monoclinic ordered Ge₀.₅Si₀.₅O₂ (#14), -0.75% uniaxial strain along [001] by PBEsol -> calculated E_gap 3.02 eV
orthorhombic Ti₃GeO₈ (#65), +2.4% biaxial strain in the (010) plane by HSE06 -> calculated E_gap 2.88 eV